D022 NbPd3 in I4/mmm, tetragonal, Zr-on-Pd substitution (site 1 of 2), site fraction 1/27 by hybrid DFT (HSE06) → substitution energy 0.83 eV
Pb3SnSe2Te2 in P1, triclinic, As-on-Te substitution (next to 4 Pb and 2 Sn), site fraction 1/8 by optB88-vdW (remark: doubtful: it includes the strain energy of another functional's geometry) → substitution energy 1.19 eV
GaAl2Sb3 in P2, monoclinic, Zn-on-Ga substitution, site fraction 1/4 by r²SCAN+rVV10+SOC (remark: doubtful: it includes the strain energy of another functional's geometry) → substitution energy 0.53 eV
MoCuAl4 in P4/mmm, tetragonal, Cr-on-Mo substitution, site fraction 1/4 by MACE-MPA-0 (machine-learned potential) → substitution energy 0.42 eV
Cs2Li2HfSe4 in C222, orthorhombic, Rb-on-Cs substitution, site fraction 1/8 by DFT (r2SCAN) → substitution energy 0.18 eV
Ti3Ni4 in R-3, Lu substituting for Ti, 1 in 12 by DFT (r2SCAN) → substitution energy 0.30 eV
BaPt2Zn2 in I4/mmm, tetragonal, La-on-Ba substitution, site fraction 1/5 by TM (remark: doubtful: it includes the strain energy of another functional's geometry) → substitution energy -0.92 eV
Ge3Si11C2 in P1, triclinic, P-on-C substitution (next to 4 Si), site fraction 1/4 by hybrid DFT (HSE06) (remark: doubtful: the cell isn't fully relaxed) → substitution energy -1.46 eV
In6N2PAs3 in P1, triclinic, Ge-on-As substitution (site 2 of 3), site fraction 1/6 by hybrid DFT (HSE06) → substitution energy 1.31 eV
ScRhPt2 in P4/mmm, tetragonal, Ta-on-Sc substitution, site fraction 1/8 by MACE-MPA-0 (machine-learned potential) → substitution energy 0.42 eV
Ru2NiAg in Cmmm, orthorhombic, In-on-Ag substitution, site fraction 1/9 by r²SCAN+rVV10 → substitution energy -0.84 eV
Ca6Zn5Ga in C2/m, monoclinic, Mg-on-Zn substitution (site 2 of 3), site fraction 1/15 by DFT-PBEsol → substitution energy 0.35 eV